Calculated properties

r²SCAN gives the Lu-S pair (Lu_Hf–S_O) in m-hafnium oxide (charge +1, on the O site with 3 Hf at 2.04 to 2.14 Å) a net Bader charge of one oxygen atom located 1.8 Å from the centre of the defect of -1.19 e, a q_Bader(O) for one atom 2.3 Å from the defect center (lower of 2 distinct values at this distance) of -1.38 e, a Bader charge on a single O atom at 2.3 Å from the defect centre, the higher of 2 distinct values there of -1.31 e, an avg. Bader charge (2 Hf sites, 2.6 Å from defect center) of 2.58 e, a net Bader charge of one oxygen atom located 2.9 Å from the centre of the defect of -1.36 e and a mean Bader charge on the 2 O atoms in the lower-valued of 2 groups at 3.2 Å from the defect centre of -1.35 e.